## polar Pca2₁ HfO2 containing Sr on 3.12% of cation sites together with compensating O-site vacancies on 1.56% of O sites, Hf31SrO63 SQS (one configuration), (111) film strained biaxially by 0%, collective polarization reversal, anions crossing the cation planes, Pbcm-mediated
GGA-PBEsol results
remark: not checked against measurements
switching barrier: 161.8 meV per formula unit
energy of the reversed state relative to the start, with the dopants left in place: -0.1 meV per formula unit
spontaneous polarization (half the charge switched along c): 65.7 μC/cm²

## polar orthorhombic (Pca21) Hf0.5Zr0.5O2 with Sc on 6.25% of the cation sites and compensating vacancies on 1.56% of the O sites, (111) film at -1% biaxial strain, one quasi-random Hf15Zr15Sc2O63 cell, uniform polarization reversal with oxygen crossing the cation planes, through Pbcm
r²SCAN results
remark: not checked against measurements
switching barrier: 155.9 meV per formula unit
energy of the reversed state relative to the start, with the dopants left in place: 5.7 meV per formula unit
spontaneous polarization (half the charge switched along c): 67.1 μC/cm²

## wurtzite-type ZnO with magnesium substituted on 8.33% of the cation sites, zero pressure, single Zn44Mg4O48 SQS realization, lowest switching path found with all atoms free to move independently, 48 f.u.
GGA-PBEsol results
remark: not checked against measurements
switching barrier: 56.4 meV per formula unit

## wurtzite-type Al0.67Sc0.33N with boron substituted on 16.7% of the cation sites, (0001)-oriented film at +1% epitaxial strain, biaxial, one Al24Sc16B8N48 special quasirandom structure, uniform switching through the hexagonal layered (h-BN-type) phase
LDA results
remark: not checked against measurements
switching barrier: 178.7 meV per formula unit
energy of the reversed state relative to the start, with the dopants left in place: 55.0 meV per formula unit

## polar orthorhombic (Pca2_1) Hf0.5Zr0.5O2, Ge on 6.25% of cation sites, uncompensated O vacancies on 1.56% of O sites, stress-free, single Hf15Zr15Ge2O63 special quasirandom structure, collective polarization reversal through the nonpolar tetragonal intermediate
LDA results
remark: not checked against measurements; the tetragonal structure is distorted
switching barrier: 39.8 meV per formula unit
energy of the reversed state relative to the start, with the dopants left in place: 23.9 meV per formula unit
spontaneous polarization (half the charge switched along c): 47.9 μC/cm²

## O-deficient orthorhombic Pca2_1 Hf0.75Zr0.25O2 with uncompensated vacancies on 3.12% of the O sites, stress-free, single Hf24Zr8O62 special quasirandom structure, collective polarization reversal through the nonpolar tetragonal intermediate
r²SCAN+rVV10 results
remark: not checked against measurements
switching barrier: 69.5 meV per formula unit
energy of the reversed state relative to the start, with the dopants left in place: 0.9 meV per formula unit
spontaneous polarization (half the charge switched along c): 55.1 μC/cm²

## Pca2_1 HfO2:(Y,Ge) with 12.5% Y and 6.25% Ge on the cation sublattice and 3.12% charge-compensating V_O on the O sublattice, zero pressure, single Hf26Y4Ge2O62 SQS realization, lowest switching path found with all atoms free to move independently, 32 f.u.
r²SCAN+rVV10 results
remark: not checked against measurements
switching barrier: 20.8 meV per formula unit

## Gd,Nb-codoped polar orthorhombic HfO2 (Pca2₁) with 6.25% Gd and 6.25% Nb on the cation sites, 0 GPa, one Hf28Gd2Nb2O64 quasirandom supercell, spatially uniform +P to −P switching, cross-plane oxygen motion through Pbcm
HSE06 on r²SCAN+rVV10 geometries results
remark: not checked against measurements
switching barrier: 182.2 meV per formula unit

## polar Pca2₁ Hf0.5Zr0.5O2 containing Y on 6.25% of cation sites together with compensating O-site vacancies on 1.56% of O sites, (111) layer, +2% biaxial strain, one quasi-random Hf15Zr15Y2O63 structure, lowest polarization-inversion path found with no constraint on the path, 32 formula units
r²SCAN+rVV10 results
remark: not checked against measurements
switching barrier: 20.5 meV per formula unit

## wurtzite AlN with Dy on 4.17% of the cation sites, stress-free, one quasi-random Al46Dy2N48 cell, uniform polarization reversal through the layered hexagonal structure
r²SCAN+rVV10 results
remark: not checked against measurements
switching barrier: 228.8 meV per formula unit
energy of the reversed state relative to the start, with the dopants left in place: 0.0 meV per formula unit
spontaneous polarization (half the charge switched along c): 131.7 μC/cm²

## W-doped polar orthorhombic (Pca2_1) HfO2 with W on 6.25% of the cation sites and compensating vacancies on 3.12% of the cation sites, stress-free, single Hf29W2O64 special quasirandom structure, collective polarization reversal through the nonpolar tetragonal intermediate
r²SCAN results
remark: not checked against measurements; the tetragonal structure is distorted
switching barrier: 61.8 meV per formula unit
energy of the reversed state relative to the start, with the dopants left in place: 3.0 meV per formula unit
spontaneous polarization (half the charge switched along c): 51.4 μC/cm²

## Pca2_1 ZrO2:(Gd,Sc) with 3.12% Gd and 3.12% Sc on the cation sublattice and 1.56% charge-compensating V_O on the O sublattice, 0 GPa, one Zr30GdScO63 quasirandom supercell, spatially uniform +P to −P switching, cross-plane oxygen motion through Pbcm
r²SCAN results
remark: not checked against measurements
switching barrier: 142.7 meV per formula unit
energy of the reversed state relative to the start, with the dopants left in place: 2.8 meV per formula unit
spontaneous polarization (half the charge switched along c): 67.4 μC/cm²